First-principles data

When TiTa₅Nb₂ (I4/mmm) is calculated with vdW-DF2, the D(E) averaged from about 0.4 eV below to about 0.4 eV above EF is 1.449 states/eV per atom.